The (110) face of fluorite-type CoSi2 in Fm-3m, cubic (7.5 Å slab) was studied in PBEsol, where its surface energy equals 1.98 J/m².

A (110)-oriented film of ZnS (thickness of about 10 Å, with substitution of the outermost S by Se) was studied in PBEsol, where its ionization potential (IP) equals 5.68 eV.

C substituting for N (site 1 of 6) in In2AlN3 in P3m1 (5.56% C) was studied in PBE, where its cell parameter a equals 3.434 Å, its unit cell dimension c equals 16.75 Å, its average nearest-neighbor distance at the 4-coordinate dopant site equals 2.134 Å and its volumetric strain based on volume per atom equals 0.713 %.

Within PBE, a neutral native O interstitial in ordered In1.5Al0.5O3 in R3, rhombohedral (40-atom supercell, referenced to the pure elements) is found to have a formation energy of 2.09 eV.

Y4Sb2S3 in P-6m2, hexagonal was studied in r2SCAN, where its maximum phonon frequency at Γ (simulation cell) equals 346.2 cm^-1.

Within PBE, the (100) face of ordered Sn0.5Si0.5O2 in P-42_1m, tetragonal (4.5 Å slab) is found to have an ionization potential (IP) of 7.92 eV.

Within r2SCAN, the (100) face of IrLaGe3 in I4mm, tetragonal (6.7 Å slab) (remark: doubtful) is found to have a near-Fermi-level density of states (DOS, window half-width ≈ 0.2 eV) of 0.312 states/eV per atom.

The neutral Ge vacancy in ZnCu2GeSe4 in I-4, tetragonal (32-atom supercell, referenced to the pure elements) was studied in r2SCAN (remark: doubtful: it includes the strain energy of another functional's geometry), where its formation energy equals 2.00 eV.